First-principles data

CuKFr2F6 (space group Fm-3m) by r²SCAN -> minimum Cu–F interatomic distance 1.91 Å, minimum K–F interatomic distance 2.62 Å, minimum Fr–F interatomic distance 3.22 Å
Mg3IrPd2Sn3 (space group P-62m) by r²SCAN -> compression modulus 96 GPa
PuMgBa2S5 (space group Cmc21) by r2SCAN+rVV10 -> m*h,b 1.1 m0, a-axis hole mass mh,a 5.7 m0, effective mass of holes in the c direction 5.8 m0
BiPd3Ca (space group Imma) by r²SCAN -> theoretical band gap Eg 0.00 eV
Pt3As2 (space group Ibam) by r²SCAN -> Pt 5d partial density of states at the Fermi level per eV per Pt atom 0.23, As 4s partial density of states at the Fermi level per eV per As atom 0.034, As 4p partial density of states at the Fermi level per eV per As atom 0.22
MnNiTe4 (space group P2/m) by r2SCAN+rVV10 -> Ni magnetic moment 0.23 μ_B, Mn magnetic moment 3.64 μ_B
ZnSrKF6 (space group Imma) by HSE06 -> theoretical band gap Eg 2.02 eV
BaPt2InSn (space group P4/nmm) by r²SCAN -> real relative permittivity (n² − k²) at 633 nm -12, imaginary part of the relative permittivity at 633 nm 13
LiSbS2 (space group C2/c) by r2SCAN shifted to the HSE06 gap -> theoretical absorption onset relative to the band gap 0.39 eV, absorption threshold for vertical transitions at α = 10 μm⁻¹ 2.04 eV, direct optical absorption coefficient α at λ = 589 nm 13 per μm, ideal solar conversion efficiency of a 0.5 micron thick PV cell without phonon-assisted absorption 21.2 %
LaCu2Sb2O4Te2 (space group I4/mmm) by r2SCAN+rVV10 -> DOS at the Fermi level 0.18 per eV per atom
NiPd2Cu (space group P4/mmm) by r²SCAN -> DOS at the Fermi level 0.79 per eV per atom
Sc3PdCu2Al3 (space group P-62m) by r²SCAN -> ΔHf -0.61 eV/atom
SnPd2LaSb (space group P4/nmm) by r²SCAN -> 5d-projected electron count per La site in the occupied bands 2.0, centre of gravity of the occupied La 5d states with respect to the Fermi energy -2.25 eV, 4f-projected electron count per La site in the occupied bands 0.2, centre of gravity of the occupied La 4f states with respect to the Fermi energy -1.67 eV, 4d-projected electron count per Pd site in the occupied bands 9.3, centre of gravity of the occupied Pd 4d states with respect to the Fermi energy -3.37 eV
UTl5Te4 (space group C2/m) by r2SCAN+rVV10 -> DOS at the Fermi level 0.18 per eV per atom
Al2ZnPdIr2Zr3 (space group Amm2) by r²SCAN -> compression modulus 163 GPa
Ho2BaTe4 (space group Pnma) by r2SCAN+rVV10 shifted to the HSE06 gap -> refractive index na at 589 nm 3.09, b-axis refractive index at 589 nm 3.26, refractive index along the c axis at 589 nm 3.18
Fe2Zn (space group P-3m1) by r²SCAN -> ΔHf 0.03 eV/atom
Y4C3 (space group I-43d) by r²SCAN -> 4d-projected electron count per Y site in the occupied bands 1.9, 2p-projected electron count per C site in the occupied bands 3.4, centre of gravity of the occupied C 2p states with respect to the top of the valence band -1.55 eV
Er2UO6 (space group Immm) by r²SCAN -> energy separation between the two highest valence bands 0.52 eV
Na4LiCoF8 (space group Cmmm) by r2SCAN+U -> atomic volume 13.3 Å^3/atom
Fe2V4Zr3 (space group P-1) by r²SCAN -> Zr 4d partial density of states at the Fermi level per eV per Zr atom 0.56, V 3d partial density of states at the Fermi level per eV per V atom 0.89, Fe 3d partial density of states at the Fermi level per eV per Fe atom 0.43
Ti2Mo4Ge3C3 (space group C2/c) by r²SCAN -> 3d-projected electron count per Ti site in the occupied bands 2.9, centre of gravity of the occupied Ti 3d states with respect to the Fermi energy -2.92 eV, 4d-projected electron count per Mo site in the occupied bands 5.2, centre of gravity of the occupied Mo 4d states with respect to the Fermi energy -3.58 eV, 4s-projected electron count per Ge site in the occupied bands 1.4, centre of gravity of the occupied Ge 4s states with respect to the Fermi energy -9.11 eV
CuSr2Si3 (space group Fmmm) by r²SCAN -> interband part of Im ε(ω) at a photon energy of 0.5 eV 12, interband part of Im ε(ω) at a photon energy of 0.75 eV 16, interband part of Im ε(ω) at a photon energy of 1 eV 17, interband part of Im ε(ω) at a photon energy of 1.25 eV 8.6, interband part of Im ε(ω) at a photon energy of 1.5 eV 9.4, interband part of Im ε(ω) at a photon energy of 2 eV 11
MgZn2-type Mg2Yb by r²SCAN (remark: metallic, and in good metals electrons carry most of the heat) -> κe (Wiedemann–Franz, 300 K) 57 W m-1 K-1, ratio of bulk modulus to shear modulus 1.47, compressional wave velocity 3.78 km s⁻¹, speed of sound (transverse waves) 2.26 km s⁻¹, vm 2.50 km s⁻¹, θD 249 K, κL,min 0.52 W m-1 K-1
Na2Cu2MnTe4 (space group C2/m) by r²SCAN -> DOS at the Fermi level 0.44 per eV per atom
Sn4AuSe2S (space group P2/m) by r2SCAN+rVV10 -> worst-axis ρ0λ 22.2 ×10⁻¹⁶ Ω m²
GaTiMn2 (space group Fm-3m) by r²SCAN -> elastic modulus c11 124 GPa, elastic modulus c12 66.7 GPa, elastic modulus c44 90.8 GPa
Sr3LuRhO6 (space group R-3c) by r²SCAN -> me* 6.20 m0
Ti4NbNi5Sn5 (space group R3m) by r²SCAN -> DOS at the Fermi level 0.30 per eV per atom
Ga2InPdSc4 (space group R-3m) by r²SCAN -> avg. Bader vol. (Sc) 12.1 Å^3, avg. Bader vol. (Pd) 27.2 Å^3, avg. Bader vol. (In) 29.0 Å^3, avg. Bader vol. (Ga) 25.7 Å^3
Mn2LiK3Br9 (space group P-3m1) by r²SCAN -> Curie transition temperature 288 K, mean-field ordering temperature 496 K, Curie-Weiss temperature θCW 496 K, magnon energy bandwidth 95 meV
FeEr7I12 (space group R-3) by r2SCAN+rVV10 -> elastic modulus c15 -0.3 GPa